DFT results

Calculations on MoCl5 adsorbed on a full inhibitor layer of aniline (bound by aniline + OH* → C6H6N* + H2O; 3.6 per nm²) on model of the native oxide film on cobalt, wurtzite CoO(0001) with bridging OH at a surface density of 5.7 nm⁻² (1.40 nm² periodic slab, gas held at 10 Pa) with transition-state theory on rev-vdW-DF2//r2SCAN+rVV10 (remark: not checked against measurements; it binds more strongly between the inhibitors; the adsorbed precursor is ionized, so this holds only at about one per cell; this method nearly closes the oxide's gap; with estimated vibrations) yield a log10 of the equilibrium fractional coverage by the intact molecule, ignoring reactions (400 °C) of -1.8.

Calculations on gaseous F2 (name: fluorine) with ωB97M-V//ωB97X-D3(BJ) yield a F 2p share of the orbital emptied by vertical ionization of 100 % and a root-mean-square radius of the orbital emptied by vertical ionization of 1.0 Å.

With HSE06, we obtain for the (N$_{\mathrm{O}}$–H$_{\mathrm{i}}$) defect complex in α-quartz SiO$_2$ (P3$_2$21, No. 154) (charge +1, spin 1/2, about C1 symmetry, nucleus: O with 2 Si at 1.59 to 1.63 Å, 2.62 Å from the atom with the most spin) an isotropic ¹⁷O hyperfine coupling a of -6.30 MHz, an axial ¹⁷O hyperfine coupling b (A∥ = a + 2b) of -4.26 MHz, a quadrupole coupling eQVzz/h of ¹⁷O of -5.13 MHz, a field-gradient asymmetry η of 0.17, a net spin on the atom (in its Voronoi cell) of 0.021 electrons and a net s spin on the atom (in its PAW sphere) of 0.001 electrons.

With HSE06, we obtain for the (N$_{\mathrm{O}}$–V$_{\mathrm{O}}$) defect complex in HfSiO$_4$ (I4$_1$/amd, No. 141) (charge 0, spin 1/2, about Cs symmetry, nucleus: N with 1 Si at 1.63 Å and 2 Hf at 2.11 Å, part of the defect, 1.63 Å from the atom with the most spin) (remark: this charge is never the stable one) a net p spin on the atom (in its PAW sphere) of 0.080 electrons.

With optB88-vdW//r2SCAN+rVV10, we obtain for the reaction MoO2Cl2 → MoO2Cl2* (between the inhibitors) at a full inhibitor layer of pyridine (bound by pyridine → C5H4N* + H*; 3.8 per nm²) on bare C54-TiSi$_2$(001) slab (lateral cell area: 1.57 nm²) (remark: not checked against measurements; the slab has a lower form) a reaction energy (from the separated reactants to the adsorbed products) of -1.96 eV.

With r2SCAN+rVV10, we obtain for the etch step XeF2(g) → F (on 2 Cu) + XeF (on 2 Cu) (XeF2 breaking its Xe-F bond) on bare Cu(100) (1.01 nm² cell) (remark: not checked against measurements) a reaction energy (from the separated reactants to the product) of -2.58 eV.

Calculations on the reaction Al(CH3)F2* → AlF2* + CH3* on Mo(110) with RPBE//rev-vdW-DF2 (remark: this method puts whole depositions too far uphill) yield a reaction energy (each species adsorbed separately) of -0.11 eV.

With optB88-vdW//rev-vdW-DF2, we obtain for the elementary step SiH$_3$Br* → SiH$_2$Br* + H* on the Si-terminated (210) surface of TiSi (cell with b < c < a) (remark: the same calculation in rev-vdW-DF2 missed its lab check; it probably has a faster way to split) an activation barrier from the adsorbed reactant of 0.19 eV and an energy of the transition state relative to the gas-phase reactant of -1.31 eV.

With r2SCAN+rVV10, we obtain for rutile TiO$_2$ with 1 Ti replaced by La and 1 interstitial lithium in a supercell of 8 formula units (minimum-energy configuration among those examined, no residual stress, sp. gr. P1, rutile parent-cell axes (a ≤ b)) (remark: not checked against measurements; the rutile cell is partly reconstructed; the cell is polar, so this may be a frozen ferroelectric's response; undoped rutile TiO2 comes out much too soft; includes local shifts around the defects) an ionic polarization from formal charges of 22.5 μC/cm².

Calculations on PH$_3$ on Ru(0001) precovered with 0.25 ML O in hcp sites, (2×2) cell (coverage 0.99 per nm², reacted: split into PH2 (on Ru) and H (on Ru), 1 P-H bond opened) with RPBE (remark: not checked against measurements; other products may be lower) yield a reactive adsorption energy from the gas (negative if exothermic) of -1.12 eV.

With PBEsol + Boltzmann transport with a constant mean free path, we obtain for gamma2′-AuCd (r2SCAN cell and atomic positions, with c > a > b) (remark: not checked against measurements) a transverse orbital magnetoresistance Δρ/ρ (averaged over three axes, with field times mean free path at 100 T nm) of 1.5 %, a transverse orbital magnetoresistance Δρ/ρ (averaged over three axes, with field times mean free path at 1000 T nm) of 31 %, a longitudinal orbital magnetoresistance Δρ/ρ (averaged over three axes, with field times mean free path at 100 T nm) of 0.52 % and a longitudinal orbital magnetoresistance Δρ/ρ (averaged over three axes, with field times mean free path at 1000 T nm) of 9.3 %.

Calculations on MoH2Cp2 adsorbed on Si-terminated Mo3Si(110) with rev-vdW-DF2 yield a zero-point energy change on adsorption of -0.09 eV, a net Bader charge on the adsorbate of -0.22 e, a work function change on adsorption (one adsorbate per 2.03 nm²) of -0.79 eV and a highest harmonic wavenumber of the adsorbate of 3170 cm-1.

Calculations on a 3-atom Pt cluster on TiN(111), with a full layer of F in the places of the next N (lowest form found, including any reaction with the surface) with r2SCAN+rVV10 (remark: may include a change of the surface itself; it reacts with the surface, and a lower structure may well be missing; an idealized termination) yield a shortest Pt-Pt distance within the cluster of 2.65 Å, a shortest distance to a surface Ti atom of 2.24 Å, a net Bader charge on the cluster of -2.42 e, a net Hirshfeld spin moment on the cluster of 0.1 μB and an adhesion energy against the free cluster frozen in this shape (positive if bound) of 6.74 eV.

With HSE06, we obtain for O_i in a-Ga-Zn-O (Ga:Zn = 5:1) (at a site where it rests at charge 0 as a peroxide ion, with O bonded to Zn at 2.05 Å, Ga at 2.11 Å, Ga at 2.34 Å, and O bonded to Ga at 1.83 Å) (remark: a learned potential made the glass; not checked against measurements, and a related check on crystals missed; a single hole may be bound too weakly; one site in one model) an effective correlation energy U of -0.55 eV.

With HSE06, we obtain for Si$_{\mathrm{N}}$ in aluminum nitride AlN (charge +2, spin 3/2, about C3v symmetry, nucleus: N with 4 Al at 1.84 to 1.91 Å, 3.17 Å from the atom with the most spin, mean of 6 alike) an isotropic ¹⁴N hyperfine coupling a of 3.19 MHz, an axial ¹⁴N hyperfine coupling b (A∥ = a + 2b) of 1.24 MHz, a quadrupole coupling eQVzz/h of ¹⁴N of 0.22 MHz, a field-gradient asymmetry η of 0.75, a net spin on the atom (in its Voronoi cell) of 0.066 electrons and a net s spin on the atom (in its PAW sphere) of 0.004 electrons.

With rev-vdW-DF2//r2SCAN+rVV10, we obtain for the reaction Cl(g) → Cl(surface) on Cl adsorbed on clean Ni(111), coverage 1.6 nm⁻² (lateral cell area of 0.62 nm²) (remark: r2SCAN+rVV10 missed its lab check) a mean reaction energy (from zero up to this coverage) of -3.61 eV.

With DD-PBE0 on HSE06 geometries, we obtain for the (C$_{\mathrm{i}}$–N$_{\mathrm{i}}$) defect complex in Si (charge 0, spin 1/2, about Cs symmetry, nucleus: Si with 4 Si at 2.32 to 2.36 Å, 3.36 Å from the atom with the most spin, mean of 2 alike) a net spin on the atom (in its Voronoi cell) of 0.040 electrons.

Calculations on La on Hf's site next to interstitial H in HfZrO4 (Pc) (an ordered alloy, in its lowest form at each charge) with r²SCAN (remark: not checked against measurements) yield a lowest principal value of the elastic dipole (positive if it expands the crystal) (charge 0) of 17.7 eV, a middle principal value of the elastic dipole (positive if it expands the crystal) (charge 0) of 21.4 eV and a highest principal value of the elastic dipole (positive if it expands the crystal) (charge 0) of 22.9 eV.

Calculations on the reaction Ru(EtCp)2 → C14H17Ru* + H* (by C-H scission; Ru(EtCp)2 = bis(ethylcyclopentadienyl)ruthenium) at a full inhibitor layer of ethanol (bound by EtOH → C2H5O* + ½ H2; 6.7 per nm²), less one molecule per cell, on bare W(110) (1.48 nm² cell, gas at 10 Pa) with transition-state theory on rev-vdW-DF2//r2SCAN+rVV10 (remark: not checked against measurements; the reference layer relaxed to a lower form; with estimated vibrations) yield a Arrhenius activation energy of the reaction from the adsorbed state (250 °C) of 1.25 eV, a log10 of the rate constant of the reaction from the adsorbed state in s⁻¹ (250 °C) of 0.6, a log10 of the reverse rate constant in s⁻¹ (250 °C) of 7.3 and a log10 of the reaction probability per collision (250 °C) of -13.9.

Calculations on the gas-phase dissociation MoF5(NHMe)⁻ → MoF5⁻ + NHMe with ωB97M-V//ωB97X-D3(BJ) (remark: not checked against measurements; far from the other functionals) yield a dissociation energy at 0 K of 2.24 eV.

Calculations on C on Al's site next to F on O's site in α-Al2O3 (R-3c) (in its lowest form at each charge) with HSE06 (remark: not checked against measurements) yield a change in formation energy at a hydrostatic volume change of -1.5% (charge 0) of 19 meV, a change in formation energy at a hydrostatic volume change of +1.5% (charge 0) of -31 meV, a change in formation energy at -2% biaxial strain in the (001) plane (charge 0) of -138 meV, a change in formation energy at +2% biaxial strain in the (001) plane (charge 0) of 52 meV, a change in formation energy at -1% strain under uniaxial stress along [100] in the most favourable orientation (charge 0) of -34 meV and a change in formation energy at +1% strain under uniaxial stress along [100] in the most favourable orientation (charge 0) of 4 meV.

With r2SCAN-D4//ωB97X-D3(BJ), we obtain for the gas-phase dissociative electron attachment e⁻ + RuO2(OH) → RuO(OH)⁻ + O (remark: not checked against measurements; a ground state's spin is unsure) a thermochemical threshold energy at 0 K of 3.82 eV.

Calculations on one Na atom on free-standing pristine monolayer MoS$_2$ in the 1H phase, under 2% biaxial tension with HSE06+rVV10 on r2SCAN+rVV10 geometries (remark: not checked against measurements) yield a barrier to pass through the sheet from where it lands of 6.54 eV.

With LAK on r2SCAN geometries, we obtain for a Zn atom (bonded to 4 O; 3.68 Å from the defect) at an O vacancy (charge 0; the missing O was bonded to 1 Ga and 3 Zn; nearest metals Ga at 1.6 Å, Zn at 1.7 Å, Zn at 2.5 Å, Zn at 2.6 Å and Zn at 3.7 Å) in amorphous InGaZnO4 of low density (5.24 g/cm³) (remark: such values missed their lab check; a learned potential made the glass) a quadrupole coupling C_Q of ⁶⁷Zn of 20.4 MHz.

With transition-state theory on RPBE//r2SCAN+rVV10, we obtain for the reaction OH* + H* → H2O(g) (recombinative desorption) at two neighbouring top atoms (Ga-OH and Ga-H) on otherwise H-terminated GaN(0001) (fractional H surface coverage 0.75, slab supercell with 1.05 nm² surface area per side) (remark: r2SCAN+rVV10 missed its lab check on barriers; the products lie above the transition state) a log10 of the rate constant of crossing the barrier in s⁻¹ (700 °C) of 5.2, a log10 of the rate constant of crossing the barrier in s⁻¹ (900 °C) of 6.5 and a log10 of the rate constant of crossing the barrier in s⁻¹ (1100 °C) of 7.4.

With harmonic transition-state theory on rev-vdW-DF2, we obtain for surface decomposition of PH$_2$* to PH* + H* on the Si termination of tetragonal-phase MoSi$_2$(112) (remark: this method missed its lab check on barriers) a log10 of the forward rate constant in s⁻¹ (200 °C) of 6.8, a log10 of the forward rate constant in s⁻¹ (300 °C) of 7.8, a log10 of the forward rate constant in s⁻¹ (400 °C) of 8.4 and a log10 of the backward rate constant in s⁻¹ (300 °C, per site at unit coverages) of 4.4.

Calculations on wurtzite AlN with Dy on 16.7% of the cation sites (stress-free, one quasi-random Al40Dy8N48 cell, uniform polarization reversal through the layered hexagonal structure) with HSE06 on r2SCAN+rVV10 geometries (remark: 4f levels left out) yield a calculated band gap (at the transition state) of 3.14 eV.

Calculations on Ce-alloyed polar Pca2₁ Hf$_{0.5}$Zr$_{0.5}$O$_2$ with Ce on 6.25% of cation sites (ε = +3% (biaxial), (111) film, Hf$_{15}$Zr$_{15}$Ce$_2$O$_{64}$ SQS supercell, uniform P reversal, spacer and polar layers trading places) with r2SCAN+rVV10 yield a volume per cation site (at the transition state) of 36.63 Å³ and a calculated band gap (at the transition state) of 2.43 eV.

With r2SCAN molecular dynamics, we obtain for the Si knock-on in SiC (P6$_3$mc, No. 186) (polytype 4H, site: one of the inequivalent positions, coordination: 4 C, cell: 192 atoms at 0 K, recoil direction: [0.71 0.07 -0.78 1], angle to bonded-neighbor direction: 22°, impact parameter: 0.7 Å to C lying 1.8 Å ahead, recoil energy: 67.5 eV, one run) a time of the highest potential energy of 66.6 fs, a distance of the struck atom from its site (at the highest potential energy) of 3.44 Å, a closest C-C approach in the cell of 1.08 Å, a closest C-Si approach in the cell of 1.18 Å and a closest Si-Si approach in the cell of 1.63 Å.

Calculations on a surface Ru atom (bonded to 6 Al and 4 Ru, and to C and O of the adsorbate; 0.1 Å above the adsorbate-free surface's top heavy atom; one of 3 alike) beside intact adsorbed dicobalt hexacarbonyl tert-butylacetylene on bare RuAl(110) (coverage 1.00 per nm²) with RPBE ΔSCF on r2SCAN+rVV10 geometries (remark: its lab check passed, but had no case like this; at best metastable, as a reacted form is lower) yield a core-level Ru 3d5/2 binding-energy shift (relative to the substrate's own line) of 0.28 eV.

Calculations on an extra La atom in amorphous Al2O3 (mean over cells' lowest sites) with PBEsol on r2SCAN geometries (remark: not checked against measurements; a learned potential made the glass; charge or spin leaves the guest in some cells; a charge between them is left out, as it didn't stay on the guest) yield a transition level above valence band (+3/+1) of 2.67 eV.

With GGA-PBEsol, we obtain for an NbOI2-type monolayer of NbOCl2 (at +2% strain along the metal-oxygen chain axis with the other axis held, relaxed from a polar start) (remark: not checked against measurements) a 2D stress along the metal-oxygen chain axis (positive if tensile) of 1.85 N/m and a 2D stress along the halogen-bridged axis (positive if tensile) of 0.12 N/m.